DFT results

We ran r²SCAN+rVV10 on tetrakis(ethylmethylamido)hafnium adsorbed on a full inhibitor layer of trimethoxy(propyl)silane (bound by Si(nPr)(OMe)3 + H* → SiC5H13O2* + CH4O; 2.5 per nm²), less one molecule per cell, on amorphous HfO2 with 6.7 OH per nm² (1.19 nm² cell) (remark: crowded by its periodic images; one patch of a glass that a learned potential made) and found that its shortest distance from the molecule's H to the surface's Hf is 3.42 Å, its z(Hf, precursor) − z(top heavy atom, undisturbed layer) is 1.8 Å and its net molecular charge in the adsorbed state (Bader partitioning) is 0.02 e.